| crystal | symmetry | case | method | theoretical band gap [eV] |
|---|---|---|---|---|
| Na2LiN9 | C2/m | - | hybrid DFT (HSE06) | 5.14 |
| Nb2W5 | R-3m | - | hybrid DFT (HSE06) | 0.00 |
| tau-manganese aluminum | P4/mmm | - | hybrid DFT (HSE06) | 0.00 |
| Cd2Hg2Se3Te | P3m1 | - | hybrid DFT (HSE06) | 0.29 |
| rubidium dichloroiodide | R-3m | - | DFT-LDA | 1.80 |
| Cs2MgPbSe2S2 | C2 | - | r2SCAN+SOC | 1.59 |
| ZrNbN2 | P4/mmm | [110]–[001] shear strain: +1.12% | optB88-vdW | 0.00 |
| LuAl2Si2 | P-3m1 | +1.6% biaxial strain in the (0001) plane | rev-vdW-DF2 | 0.00 |
| WZr3Se4Te4 | P3m1 | cell parameters taken from WMo3Se4Te4 | hybrid DFT (HSE06) | 0.00 |
| Sr2SnO2SeS | Cm | (100) biaxial strain, ε∥ = +1%, ε⊥ = 0 | DFT (PBEsol) | 1.91 |
| Zr2BC | Amm2 | - | r2SCAN+SOC | 0.00 |
| Cs3K3TeS2Se3 | R3 | - | HISS | 2.29 |
| Hf2AuC | R3m | - | rev-vdW-DF2 | 0.00 |
| Sc4As3Se | Cmmm | cell parameters taken from Sc4As3S | HISS+SOC | 0.00 |
| Ca4Pt2FeNiN2 | I4/mmm | -0.8% biaxial strain parallel to (001) | r2SCAN+rVV10 | 0.00 |
| ZrCuAl | P63/mmc | on the lattice of TiCuAl | hybrid DFT (HSE06) | 0.00 |